In the lab, MgB2 (P6/mmm) at ambient pressure shows a density of 2.62 g/cm³ (theoretical (X-ray) density). In the lab, MgB2 (hexagonal, P6/mmm) at ambient pressure shows a = 3.086, c = 3.524 Å. PBEsol predicts that AlB2-type MgB2 (external pressure of 10 GPa) has a lattice parameter a of 3.012 Å, a c of 3.407 Å, a ρ of 2.849 g/cm^3, a ⟨dNN⟩ of 1.971 Å, a shortest bond length from Mg to its first coordination sphere of 2.434 Å and a maximum first-shell bond length around magnesium of 2.434 Å.
PBE gives GaBP2 (P3m1) an E_f of -0.16 eV per atom.
PET-OMAD-S+D3(BJ) (machine-learned potential) gives Li8SeO3 (Pm-3m, #221) (remark: doubtful: the cell and its end members may not have kept one structure) an enthalpy of mixing ΔH_mix from the Fm-3m end members Li2O and Li2Se of 173.4 meV per atom.
PBE predicts that AuInO2 (P63/mmc) (remark: doubtful) has an average DOS within approximately ±0.2 eV of the Fermi level of 0.060 states/eV per atom.
PBEsol gives HfTi2N3 (P-3m1, #164) an in-plane ρλ product of 7.754 10⁻¹⁶ Ω m², an out-of-plane (c-axis) ρλ product of 8.164 10⁻¹⁶ Ω m², a Poisson's ratio from the Hill-averaged bulk and shear moduli of 0.231, an aggregate compressional wave velocity VP of 7.820 km/s, a polycrystalline shear wave velocity of 4.625 km/s and a Debye temperature from elastic constants of 707.2 K.
revPBE predicts that Ge3C (P-4m2, #115) has a volume of 18.3 Å³ per atom.
PBEsol gives Hg2ZnTe3 (P3m1, #156) an E_f of -0.21 eV per atom.
PBEsol gives MoTiN2 (R3m, #160) (remark: without LO-TO splitting) a highest-frequency Γ mode without LO–TO splitting of 607 cm^-1.